First-principles data

formula, space group, functional, result
C11H9CuN2O6P, P-1, r2SCAN+rVV10, mean Bader charge (N) -1.31 e; mean Bader charge (H) 0.24 e; mean Bader charge (Cu) 1.22 e; mean Bader charge (C) 0.35 e; mean Bader charge (P) 3.88 e; mean Bader charge (O) -1.41 e
RuWP, Pnma, r²SCAN, nearest neighbours (Ru–P) 2.27 Å; nearest neighbours (W–P) 2.41 Å
Ga9Zr2Mg, P4/mmm, r²SCAN, width of hyperbolic range 0.00 eV; mean interband ε2 from 800 to 2500 nm 54
SrLaMg2, P4/mmm, r²SCAN, colour CIELAB (L*) 80; colour CIELAB (a*) -3; colour CIELAB (b*) 9; colour CIELAB (C*) 9
Ca2RuNbO6, P21/m, HSE, sizes of the largest moments within atomic spheres (Ru) 0.65 μB; sizes of the largest moments within atomic spheres (O) 0.14 μB
Rh5Mo4Mg, P4/mmm, r²SCAN, reflectance (450 nm) 65 %; reflectance (550 nm) 67 %; reflectance (633 nm) 66 %; reflectance (650 nm) 66 %
SrCaZn2, Pmc21, r²SCAN, colour CIELAB (L*) 86; colour CIELAB (a*) -3; colour CIELAB (b*) 8; colour CIELAB (C*) 8
Cu4Y3P4O2, I4/mmm, r²SCAN, plasma frequency 2.83 eV; rms Fermi velocity 5.21 ×10⁵ m/s; resistivity times mean free path 35.6 ×10⁻¹⁶ Ω m²; lowest plasma frequency 0.68 eV; highest plasma frequency 3.43 eV; resistivity times mean free path along best axis 24.6 ×10⁻¹⁶ Ω m²